Within rev-vdW-DF2//r²SCAN+rVV10, the etch step (*NH)3SiF + CH3F(g) → (*NH)2SiF2 + *NH(CH3) (CH3F breaking the Si-N back bond; NH in place of three of the site's O neighbours) on hydroxylated (101) surface of α-cristobalite SiO2 with 4.9 single silanol groups nm⁻² (surface area of 1.63 nm² per cell) (remark: r2SCAN+rVV10 missed its lab check on barriers) is found to have an activation energy Ea, referenced to the adsorbed state of 2.48 eV, an ETS relative to the separated reactants of 2.15 eV and an activation energy of the reverse reaction of 2.57 eV. The reaction CH3* + H* → CH4(g) (recombinative desorption) at two top atoms that surface each other across a trough (Si-CH3 and Si-H) on otherwise H-covered Si(110) (1.25 nm² cell) was studied in r²SCAN+rVV10 (remark: this method missed its lab check on barriers), where its ΔE‡ (from the start of the path) equals 2.96 eV and its activation energy of the reverse reaction starting from the adsorbed products equals 1.06 eV. Within HSE06-D3(BJ)//r²SCAN+rVV10, the etch step (*N)2(*NH)Ge(NH2) + HF(g) → (*N)2(*NH)GeF + NH3(g) (HF replacing NH2; Ge in place of the reacting Si atom) on NH2/NH-terminated β-Si3N4(0001) (6.0 NH2/nm², 6.0 NH/nm²) (simulation cell of 1.50 nm²) (remark: r2SCAN+rVV10 missed its lab check on barriers; a higher saddle may lie on the way; the saddle covers only a later part of the step) is found to have a forward barrier from the adsorbed state of 1.09 eV and an ETS (relative to separated reactants) of 0.35 eV. The reaction B2H6(g) → BH3* + BH3(g) (dissociative adsorption) at two bonded surface atoms (bare Ge and bare Ge) on otherwise H-covered Si(110) (1.25 nm² cell) was studied in rev-vdW-DF2//r²SCAN+rVV10 (remark: r2SCAN+rVV10 missed its lab check on barriers; the products lie above the transition state; the saddle covers only part of the step), where its Ea (relative to the adsorbed state) equals 0.92 eV, its TS energy vs. separated reactants equals 0.64 eV and its effective energy barrier including the desorption step (largest climb from any state to any later state) equals 1.35 eV. Within r²SCAN+rVV10, the reaction EtOH → C2H5O* + H* (by C-H scission, on the surface's metal atoms; EtOH = ethanol) on bare TiN(100) slab (A = 1.16 nm² per cell) (remark: this method missed its lab check on barriers) is found to have an activation energy Ea referenced to the adsorbed state of 1.76 eV and an apparent activation energy relative to the separated reactants of 0.86 eV. Within HSE06-D3(BJ)//r²SCAN+rVV10, the reaction Ru(tmm)(CO)3 → C7H5O3Ru* + H* (by C-H scission; Ru(tmm)(CO)3 = tricarbonyl(trimethylenemethane)ruthenium) on amorphous WO3 with 4.1 OH per nm² (a model of tungsten's native oxide) (1.46 nm² cell) (remark: r2SCAN+rVV10 missed its lab check on barriers; one patch of a glass that a learned potential made) is found to have an activation energy Ea referenced to the adsorbed state of 1.85 eV and an apparent activation energy relative to the separated reactants of 1.21 eV. Within rev-vdW-DF2//r²SCAN+rVV10, the reaction CH3O3S* + H2 → MeSO3H + H* at a full inhibitor layer of methanesulfonic acid (bound by MeSO3H + OH* → CH3SO3* + H2O; 3.6 per nm²) on amorphous Al2O3 surface bearing 7.2 OH groups per nm² (A = 1.11 nm² per cell) (remark: r2SCAN+rVV10 missed its lab check on layers' densities and losses; a lower path may exist; one patch of a glass that a learned potential made; the reference surface relaxed to a lower form; the slab has a lower form) is found to have an activation energy Ea referenced to the adsorbed state of 2.09 eV and an apparent activation energy relative to the separated reactants of 2.01 eV. Within RPBE//r²SCAN+rVV10, the reaction O-H* + MoO2Cl2 → O-MoO2Cl* + HCl (first ligand exchange) on hydroxylated monoclinic HfO2(-111), with 2.3 terminal OH and 2.3 bridging OH per nm² (1.31 nm² cell) (remark: r2SCAN+rVV10 missed its lab check on barriers; the saddle covers only part of the step) is found to have an Ea (relative to the adsorbed state) of 0.74 eV, a TS energy vs. separated reactants of 0.46 eV, a barrier for the back reaction out of an intermediate of 0.60 eV and an effective energy barrier including the desorption step (largest climb from any state to any later state) of 0.74 eV. The reaction [C4H9S]* + Mo(NtBu)2(NMe2)2 → NMe2* + [C4H9S]Mo(NtBu)2(NMe2) (Mo(NtBu)2(NMe2)2 = bis(tert-butylimido)bis(dimethylamido)molybdenum) at a full inhibitor layer of butanethiol (bound by BuSH → C4H9S* + ½ H2; 5.9 per nm²), less one molecule per cell, on bare Mo(110) (1.54 nm² cell) was studied in r²SCAN+rVV10 (remark: not checked against measurements; an inhibitor lifts off the surface, over an unknown barrier; from a constrained structure, not a true saddle; its electronic state is in doubt), where its activation energy Ea referenced to the adsorbed state equals 6.33 eV. The reaction [C4H6O2]H* + RuO4 → [C4H6O2]ORuO2(OH)* at a full inhibitor layer of butanoic acid (bound by nPrCOOH → C4H7O2* + ½ H2; 6.1 per nm²) on clean (111) facet of Cu (A = 1.48 nm² per cell) was studied in optB88-vdW//r²SCAN+rVV10 (remark: not checked against measurements; an unconfirmed saddle; the adsorbed precursor is ionized, so this holds only at about one per cell), where its activation energy Ea referenced to the adsorbed state equals 1.30 eV. Within rev-vdW-DF2//r²SCAN+rVV10, the reaction RuO4 → RuO3* + O* on amorphous-like RuO2 layer on Ru(0001) with 3.8 surface OH per nm² (modelling Ru's native oxide) (A = 1.57 nm² per cell) (remark: r2SCAN+rVV10 missed its lab check on barriers; a structure isn't fully relaxed; includes a rearrangement of the surface; its electronic state is in doubt; one patch of a glass that a learned potential made) is found to have an activation energy Ea referenced to the adsorbed state of 0.76 eV.